First-principles data

Crystal & Space group & System & Functional & Result \\
\hline
CuS2 & Pa-3 & neutral Cu vacancy, 24-atom cell & DFT (PBEsol) & N(E) within ~0.4 eV of E$_F$ 0.510 states/eV per atom \\
Mg$_2$Zn$_2$S$_3$Se & P3m1, #156 & (11$\bar{2}$0) slab, 5.9 Å film & r2SCAN meta-GGA & ⟨d$_{NN}$⟩ 2.333 Å; vertical distance between the film's topmost and bottommost nuclei 4.326 Å; smallest interatomic separation 2.243 Å \\
Ga$_2$AlPAs$_2$ & Imm2, #44 & (010) slab, 6.0 Å film & DFT (PBE) & ⟨d$_{NN}$⟩ 2.422 Å; vertical distance between the film's topmost and bottommost nuclei 4.463 Å; smallest interatomic separation 2.401 Å \\
BiSb3Te6 & Cm & sheet, 2 layers & PBE+D3(BJ) & ionization potential (IP) 4.72 eV \\